Calculated properties

Within r2SCAN + spin-orbit coupling, Mn<sub>2</sub>RuSe<sub>4</sub> (C2/m) is found to have a magnetic anisotropy constant of 1.12 MJ/m³, a magnetic anisotropy energy of 0.47 meV per magnetic atom, a magnetic anisotropy field of 4.1 T, a magnetic hardness parameter of 1.72, a bound on the energy product of 95 kJ/m³ and a spin magnetisation of 0.69 T.

Li<sub>4</sub>I<sub>2</sub>BrCl (Pmn2<sub>1</sub>) was studied in r2SCAN+rVV10, where its electron density of states mass equals 0.41 m_e, its effective density of conduction states at 300 K equals 6.6e+18 per cm³, its distance to the next conduction band equals 0.92 eV, its hole mass equals 1.2 m_e, its hole density of states mass equals 3.1 m_e and its effective density of valence states at 300 K equals 1.4e+20 per cm³.

BaO (Pm-3n) was studied in r2SCAN+rVV10, where its electron density of states mass equals 0.54 m_e, its effective density of conduction states at 300 K equals 1e+19 per cm³, its distance to the next conduction band equals 0.80 eV, its hole mass equals 1.3 m_e, its hole density of states mass equals 1.2 m_e and its effective density of valence states at 300 K equals 3.5e+19 per cm³.

CsTi(C2O4)2·5H2O (P21/m) was studied in r2SCAN+U+rVV10, where its bulk over shear modulus equals 2.02, its longitudinal sound speed equals 4.49 km/s, its transverse sound speed equals 2.45 km/s, its mean sound speed equals 2.73 km/s, its Debye temperature equals 381 K and its minimum lattice thermal conductivity equals 1.1 W/(m K).

Within r2SCAN, olivine-type CaYGaO<sub>4</sub> is found to have an elastic constant (C44) of 55.6 GPa, an elastic constant (C55) of 68.9 GPa and an elastic constant (C66) of 61.4 GPa.

Within r2SCAN+rVV10, La<sub>6</sub>Se<sub>5</sub>S (C2/m) is found to have a permittivity at 633 nm (ε1) of -1.7 and a permittivity at 633 nm (ε2) of 2.2.

Within r2SCAN, Y3Mg4Cu2 (C2/m) is found to have an interband ε2 (3 eV) of 8.3 and an interband ε2 (5 eV) of 5.1.

Within r2SCAN, KPbGaF6 (P312) is found to have a mean Bader charge (K) of 0.92 e, a mean Bader charge (Pb) of 1.61 e, a mean Bader charge (Ga) of 2.19 e and a mean Bader charge (F) of -0.79 e.

Sc<sub>2</sub>Ni<sub>3</sub>B<sub>6</sub> (Cmmm) was studied in r2SCAN, where its elastic constant (C11) equals 402 GPa, its elastic constant (C12) equals 118 GPa, its elastic constant (C13) equals 126 GPa, its elastic constant (C22) equals 454 GPa, its elastic constant (C23) equals 92.8 GPa and its elastic constant (C33) equals 394 GPa.

PdPtGe<sub>2</sub> (Pmn2<sub>1</sub>) was studied in r2SCAN, where its reflectance (450 nm) equals 52 %, its reflectance (550 nm) equals 55 %, its reflectance (633 nm) equals 53 % and its reflectance (650 nm) equals 53 %.

Within r2SCAN, NiIr<sub>3</sub> (Cmmm) is found to have a reflectance (450 nm) of 70 %, a reflectance (550 nm) of 74 %, a reflectance (633 nm) of 75 % and a reflectance (650 nm) of 76 %.

NpPt5Si (P4/mmm) was studied in r2SCAN, where its plasma frequency equals 2.47 eV, its rms Fermi velocity equals 3.16 ×10⁵ m/s, its resistivity times mean free path equals 28.8 ×10⁻¹⁶ Ω m², its lowest plasma frequency equals 1.64 eV, its highest plasma frequency equals 2.80 eV and its resistivity times mean free path along best axis equals 22.7 ×10⁻¹⁶ Ω m².

Within r2SCAN+U+rVV10, K<sub>2</sub>TlTiBr<sub>6</sub> (P-1) is found to have a mean Bader basin volume (K) of 23.2 Å³, a mean Bader basin volume (Tl) of 32.1 Å³, a mean Bader basin volume (Ti) of 10.4 Å³ and a mean Bader basin volume (Br) of 40.4 Å³.

Within r2SCAN, CsLa(SO4)2 (P21/c) is found to have a hole mass (along b) of 3.0 m_e and a hole mass (along c) of 5.2 m_e.

Y<sub>3</sub>RhIr<sub>2</sub>Zn<sub>3</sub> (P-62m) was studied in r2SCAN, where its volume equals 19 Å³ per atom.

MnAu8In2 (Immm) was studied in r2SCAN, where its sizes of spin moments (with spin-orbit coupling, Mn) equals 4.32 μB and its net spin moment (with spin-orbit coupling) equals 4.48 μB per formula unit.